DFT results

Sn4Bi2Se7 (space group C2/m), Sb substituting for Sn (site 2 of 2), 12.5% Sb; PBE; electronic density of states near the Fermi level (within about 0.4 eV): 0.174 states/eV per atom
Fe2PtNi (space group Cmmm, No. 65), neutral platinum vacancy (V_Pt), 32-atom supercell; r2SCAN; electronic density of states near the Fermi level (within about 0.4 eV): 0.652 states/eV per atom; spin polarisation in the vicinity of the Fermi level: -57.27 %; M_tot per cell: 56.59 μB; largest local spin magnetic moment μ_spin: 3.145 μB
ReO3-type MoO3 (space group Pm-3m, No. 221); PBEsol; electronic density of states near the Fermi level (within about 0.4 eV): 0.196 states/eV per atom; shear modulus (VRH average): 117.9 GPa; Young's modulus (Voigt–Reuss–Hill average): 301.1 GPa; c11: 579.1 GPa; c12: 48.97 GPa; c44: 63.69 GPa
Bi2TaNb3Ge4Sb2 (space group I4mm, No. 107); PBE+rVV10L; electronic density of states near the Fermi level (within about 0.4 eV): 0.302 states/eV per atom